First-principles data

HSE06 predicts that Li2 Si1 Te3 (Imm2) has a calculated bandgap energy of 0.85 eV. LAK gives Ge1 Hf1 O4 (Pmmn) (keeping the HfTiO₄ lattice) a calculated bandgap energy of 1.66 eV.